compound	symmetry	theory	energy of formation [eV per atom]
Ni1 Pt1 V1	Imm2, #44	GGA-PBE	-0.44